{"formula": "rhombohedral ordered Sn0.8Ge0.2Te0.8Se0.2", "sg": "R3m, No. 160", "xc": "r2SCAN+rVV10", "energy of formation [eV per atom]": -0.3}
{"formula": "tetragonal InPO3", "sg": "P-42_1c, No. 114", "xc": "r2SCAN + spin-orbit coupling", "valence spin splitting [meV]": 0.00, "conduction spin splitting [meV]": 9}